| crystal | symmetry | method | remark | result |
|---|---|---|---|---|
| CaMgPH | R-3m | HSE06 | without LO-TO splitting | maximum zone-center phonon frequency (no LO-TO splitting) 1169 cm-1 |
| Cs$_{4}$Na$_{4}$Po$_{3}$Te | No. 107 | PBEsol | - | directionally averaged hole effective mass (harmonic mean) 0.758 m_e; isotropic shear modulus μ (Hill approximation) 7.13 GPa; Young's modulus (Voigt–Reuss–Hill average) 18.47 GPa; ω$_{max}$(Γ) of the simulation cell 171.3 cm-1; energy of mixing ΔE$_{mix}$ (reference states: CsNaPo and CsNaTe, both in space group P4/nmm) 1.091 meV atom⁻¹; Poisson's ratio (Voigt–Reuss–Hill average) 0.295 |